First-principles data

With PBE, we obtain for hexagonal MgCo₆Si₆ (space group P6/mmm, hexagonal) an average volume per atom of 11.9 Å³ per atom.
With r2SCAN+rVV10, we obtain for tetragonal RbInTe₂ (space group I4̄m2, tetragonal) an average volume per atom of 37.4 Å³ per atom.